amorphous silicon aluminum yttrium oxynitride (Si0.51Al0.38Y0.11O0.859N0.597) | r2SCAN+rVV10 (remark: a learned potential made the glass) | density ρ: 3.249 g cm⁻³ | E-modulus: 155 GPa | avg. CN of cations: 4.40 | average bond length: 1.863 angstrom | E_form: -2.32 eV per atom